First-principles data

When Sb8Te3 (space group R-3m) is calculated with r2SCAN+D4, with independent particles, the thin-film extinction coefficient (k) at λ = 193 nm is 1.55 and the film RI at 193 nm is 0.98.

We ran r2SCAN with the gap of HSE06, with independent particles on Sc2S3O12 (space group R-3c) and found that its thin-film extinction coefficient (k) at λ = 193 nm is 0.00 and its film RI at 193 nm is 1.99.

We ran r2SCAN, with independent particles on Be2Co (space group Fd-3m) and found that its thin-film extinction coefficient (k) at λ = 193 nm is 1.64, its film RI at 193 nm is 1.53 and its layer thickness d (OD = 3, λ = 193 nm) is 66 nm.

When Sc4GeTe3 (space group Pm-3m) is calculated with r2SCAN+rVV10, with independent particles, the thin-film extinction coefficient (k) at λ = 193 nm is 1.71 and the film RI at 193 nm is 1.93.

When InAgCa2 (space group Pmma) is calculated with r2SCAN, with independent particles, the thin-film extinction coefficient (k) at λ = 193 nm is 1.32, the film RI at 193 nm is 0.98 and the layer thickness d (OD = 3, λ = 193 nm) is 86 nm.

We ran r2SCAN, with independent particles on Zn3AgSc4 (space group R-3m) and found that its thin-film extinction coefficient (k) at λ = 193 nm is 2.55, its film RI at 193 nm is 1.32 and its layer thickness d (OD = 3, λ = 193 nm) is 43 nm.

We ran r2SCAN, with independent particles on AuPt (space group P4/mmm) and found that its thin-film extinction coefficient (k) at λ = 193 nm is 1.39, its film RI at 193 nm is 1.80 and its layer thickness d (OD = 3, λ = 193 nm) is 77 nm.

We ran r2SCAN with the gap of HSE06, with independent particles on Gd2Si2O7 (space group P-1) and found that its thin-film extinction coefficient (k) at λ = 193 nm is 0.00 and its film RI at 193 nm is 2.00.

We ran r2SCAN, with independent particles on Pr3Rh2Sn7 (space group Cmmm) and found that its thin-film extinction coefficient (k) at λ = 193 nm is 2.29 and its film RI at 193 nm is 1.20.

When Sc2Br2Cl (space group C2/m) is calculated with r2SCAN with the gap of HSE06, with independent particles, the thin-film extinction coefficient (k) at λ = 193 nm is 0.79 and the film RI at 193 nm is 2.02.

When Li3Sr3Ni4N4 (space group Immm) is calculated with r2SCAN, with independent particles, the thin-film extinction coefficient (k) at λ = 193 nm is 0.96 and the film RI at 193 nm is 1.38.

When AuSmAs2 (space group Pnma) is calculated with r2SCAN, with independent particles, the thin-film extinction coefficient (k) at λ = 193 nm is 2.00, the film RI at 193 nm is 1.61 and the layer thickness d (OD = 3, λ = 193 nm) is 54 nm.

We ran r2SCAN, with independent particles on Bi4CuPr2 (space group P-4m2) and found that its thin-film extinction coefficient (k) at λ = 193 nm is 2.01, its film RI at 193 nm is 1.31 and its layer thickness d (OD = 3, λ = 193 nm) is 55 nm.

We ran r2SCAN, with independent particles on Zn4Ni15Sb (space group P4/mmm) and found that its thin-film extinction coefficient (k) at λ = 193 nm is 1.83 and its film RI at 193 nm is 1.38.

When GeAs2Se4 (space group R-3m) is calculated with r2SCAN with the gap of HSE06, with independent particles, the thin-film extinction coefficient (k) at λ = 193 nm is 1.67 and the film RI at 193 nm is 0.82.

We ran r2SCAN, with independent particles on Sc3Ir2 (space group P-3m1) and found that its thin-film extinction coefficient (k) at λ = 193 nm is 2.36 and its film RI at 193 nm is 1.23.

We ran r2SCAN with the gap of HSE06, with independent particles on AlGeSe (space group R-3m) and found that its thin-film extinction coefficient (k) at λ = 193 nm is 2.61 and its film RI at 193 nm is 1.77.

When InLa2N (space group Cmcm) is calculated with r2SCAN, with independent particles, the thin-film extinction coefficient (k) at λ = 193 nm is 1.63 and the film RI at 193 nm is 1.29.

When Zr3In (space group P4/mmm) is calculated with r2SCAN+rVV10, with independent particles, the thin-film extinction coefficient (k) at λ = 193 nm is 2.26 and the film RI at 193 nm is 1.05.

We ran r2SCAN, with independent particles on GaNi3Pr4 (space group Pmm2) and found that its thin-film extinction coefficient (k) at λ = 193 nm is 1.78, its film RI at 193 nm is 1.03 and its layer thickness d (OD = 3, λ = 193 nm) is 63 nm.

When Na3Mn4Te6 (space group C2/m) is calculated with r2SCAN, with independent particles, the thin-film extinction coefficient (k) at λ = 193 nm is 1.79, the film RI at 193 nm is 1.98 and the layer thickness d (OD = 3, λ = 193 nm) is 59 nm.

We ran r2SCAN, with independent particles on Ga2Au3Rb (space group Pnma) and found that its thin-film extinction coefficient (k) at λ = 193 nm is 1.35 and its film RI at 193 nm is 1.17.

We ran r2SCAN, with independent particles on LaCu3Fe4O12 (space group Im-3) and found that its thin-film extinction coefficient (k) at λ = 193 nm is 0.72 and its film RI at 193 nm is 1.63.

We ran r2SCAN with the gap of HSE06, with independent particles on NbBiBa2O6 (space group R-3) and found that its thin-film extinction coefficient (k) at λ = 193 nm is 1.69 and its film RI at 193 nm is 2.12.